Calculated properties

a 2-atom Ta cluster on monolayer MoSe2 | r2SCAN+rVV10 (remark: this method missed its lab check; reactions weren't searched for, so a lower one may exist) | relative energy of the surface-bond-cleaving geometry versus the lowest-lying intact geometry: -4.77 eV
Pd 2-atom cluster supported on TiN(111) with a complete F layer occupying the next layer of N sites | r2SCAN+rVV10 (remark: an idealized termination; this method missed its lab check; reactions weren't searched for, so a lower one may exist) | relative energy of the surface-bond-cleaving geometry versus the lowest-lying intact geometry: -1.95 eV
Mo_5 on Si(111) terminated with 1 ML CH₃, counted as one CH₃ per top Si atom | r2SCAN+rVV10 (remark: this method missed its lab check; reactions weren't searched for, so a lower one may exist) | relative energy of the surface-bond-cleaving geometry versus the lowest-lying intact geometry: -5.58 eV
supported 4-atom Mn cluster on adsorbate-free C54-TiSi₂(001) | r2SCAN+rVV10 (remark: the thin slab distorts; the surface is metastable, as it has a lower form; this method missed its lab check; reactions weren't searched for, so a lower one may exist) | relative energy of the surface-bond-cleaving geometry versus the lowest-lying intact geometry: -2.49 eV
Mg_4/RuO₂(110) (clean surface) | PBEsol (remark: the slab's magnetism may be an artefact; the same calculation in r2SCAN+rVV10 missed its lab check; reactions weren't searched for, so a lower one may exist) | relative energy of the surface-bond-cleaving geometry versus the lowest-lying intact geometry: -0.80 eV
a 6-atom Mn cluster on Ru(0001), with a full layer of H in fcc hollows | r2SCAN+rVV10 (remark: this method missed its lab check; reactions weren't searched for, so a lower one may exist) | relative energy of the surface-bond-cleaving geometry versus the lowest-lying intact geometry: -1.93 eV
adsorbed 5-atom Fe cluster on hydroxylated monoclinic-phase HfO₂(1̄11) carrying 2.3 terminal and 2.3 bridging OH per nm² | r2SCAN+rVV10 (remark: this method missed its lab check; reactions weren't searched for, so a lower one may exist) | relative energy of the surface-bond-cleaving geometry versus the lowest-lying intact geometry: -1.13 eV